{"formula": "MnFeB", "sg": "#127", "case": "non-spin-polarized", "xc": "r2SCAN meta-GGA", "formation energy from the elements [eV atom⁻¹]": 0.01}
{"formula": "Cs₂CdSnSe₄", "sg": "#121", "xc": "HSEsol", "calculated direct gap E_g^dir [eV]": 2.65, "calculated SOC-corrected band gap [eV]": 2.49, "density ρ [g/cm³]": 5.20, "formation energy with respect to competing phases [meV per atom]": 10}